Calculated properties

r2SCAN meta-GGA run on MgCu2VTe4 (space group I-42m, No. 121), keeping the MgCu2SnTe4 lattice finished: lowest optical phonon at the zone centre (negative if imaginary) = 58.29 cm⁻¹
CHGNet 0.3.0 (machine-learned potential) run on InGaAl2N4 (space group I-4, No. 82), (001)-plane biaxial strain: -1.5% finished: lowest optical phonon at the zone centre (negative if imaginary) = 152.8 cm⁻¹
PET-OMAD-S (machine-learned potential) run on YWO4 (space group Cmmm, No. 65), -3% equibiaxial strain in (001), other strain components zero finished: lowest optical phonon at the zone centre (negative if imaginary) = -110.3 cm⁻¹
PET-OMat-S (machine-learned potential) run on MgSmZn (space group P-62m, No. 189) finished: lowest optical phonon at the zone centre (negative if imaginary) = 68.16 cm⁻¹
r2SCAN meta-GGA run on Ir2CuZn (space group C2/m, No. 12) finished: lowest optical phonon at the zone centre (negative if imaginary) = 102.8 cm⁻¹
DFT (PBEsol) run on Ta3MoW4 (space group Cmmm) finished: lowest optical phonon at the zone centre (negative if imaginary) = 137.6 cm⁻¹, electron-phonon coupling constant λ = 0.201, electrons' mean free path at 300 K = 21.79 nm
r2SCAN meta-GGA run on InAl5P6 (space group C222, No. 21) finished: lowest optical phonon at the zone centre (negative if imaginary) = 95.42 cm⁻¹, mean lattice thermal conductivity at 300 K = 33.21 W/(m K), mean lattice thermal conductivity at 300 K with a single isotope of each element = 33.28 W/(m K)
PET-OMat-S (machine-learned potential) run on Ga7P4As2Sb (space group R3m, No. 160) finished: lowest optical phonon at the zone centre (negative if imaginary) = 33.90 cm⁻¹, mean lattice thermal conductivity at 300 K = 14.19 W/(m K), lattice thermal conductivity across the c axis at 300 K = 16.59 W/(m K), lattice thermal conductivity along the c axis at 300 K = 9.395 W/(m K), mean lattice thermal conductivity at 300 K with a single isotope of each element = 14.50 W/(m K)